[PBEsol ΔSCF on r2SCAN+rVV10 geometries] W(110) (clean surface), Br atom (in Br2Ti; bonded to Ti, and to W of the surface; one of 2 alike) of reacted TiBr4 (split into Br2Ti (on W) and 2 × Br (on W)), 0.88 nm⁻² coverage (remark: not checked against measurements; other products may be lower): core-level Br 3d5/2 binding-energy shift (relative to Br bonded to Ti in gaseous TiBr4, after adding the adsorbate-free surface's work function) = -1.76 eV